[DFT-HSE06] hexagonal zinc metatitanate, +0.5% uniaxial strain along [0001]: mean transverse strain ε_trans = -0.106 %
[DFT-PBEsol] Al3Co2Fe2Si in P4/mmm, no. 123, +2% uniaxial strain along [001]: mean transverse strain ε_trans = -0.577 %